Simulation summary

Mg/Zr co-substituted wurtzite AlN with cation-site fractions of 16.7% Mg and 16.7% Zr, (0001) film, in-plane biaxial strain +3%, a single quasi-random Al₃₂Mg₈Zr₈N₄₈ configuration | r2SCAN+rVV10 (remark: not checked against measurements) | a-axis lattice constant: 3.340 Å | c-axis lattice parameter: 4.858 Å
Li [Fm-3m] | RPBE | cell parameter a: 4.3824 Å; vs lab value: a = 4.404 Å (fcc)